- CH₃C(CH)O adsorbate on Rh(111): rev-vdW-DF2 shortest adsorbate-to-substrate C–Rh bond distance 2.07 angstrom, shortest adsorbate-to-substrate O–Rh bond distance 2.06 angstrom, adsorbate C–H bond length 1.10 angstrom, longest intra-adsorbate C-C bond length 1.50 angstrom, adsorbate C–O bond length 1.27 angstrom